Simulation summary

With r2SCAN+rVV10, we obtain for a P4mm PbTiO3(001) ferroelectric capacitor with SrO-terminated SrRuO3(001) top and bottom electrodes in short circuit (17 cation planes thick, ending in TiO2, cubic perovskite SrRuO3 strained to fit the film, abrupt single-domain model, with Nb in place of all the outermost cations at its top interface, polarized away from the top interface, reached by spontaneous reversal from the opposite polarity, planes counted from the interface that the polarization points away from) (remark: not checked against measurements) a mean cation Bader charge in cation plane 13 of 2.29 e, a mean cation Bader charge in cation plane 14 of 1.43 e, a mean cation Bader charge in cation plane 15 of 2.28 e, a mean cation Bader charge in cation plane 16 of 1.42 e and a mean cation Bader charge in cation plane 17 of 2.26 e.

Calculations on a shorted capacitor of tetragonal (P4mm) BaTiO3 (001) between Al(001) electrodes (16 cation planes thick, ending in TiO2 below and BaO above, fcc Al strained to fit the film, started as one domain, polarized away from the top interface, planes counted from the interface that the polarization points away from) with r2SCAN+rVV10 (remark: not checked against measurements; an electrode reconstructed) yield a mean cation Bader charge in cation plane 13 of 1.55 e, a mean cation Bader charge in cation plane 14 of 2.24 e, a mean cation Bader charge in cation plane 15 of 1.56 e and a mean cation Bader charge in cation plane 16 of 1.95 e.